Calculated properties

According to r²SCAN, O on C's site with added H near the interface of nitrided SiO2 on the polar faces of 4H-SiC (3.3 Å into the 4H-SiC from interface 1 (4H-SiC Si face (0001), SiO2 nitrided)) (remark: one site in one model; one charge is only metastable; the same calculation in HSE06 missed its lab check) has an E_t − E_v (+3/+1), 4H-SiC of -0.16 eV, an E_t − E_v (+2/+1), 4H-SiC of -1.44 eV and an E_t − E_v (0/-1), 4H-SiC of 2.64 eV.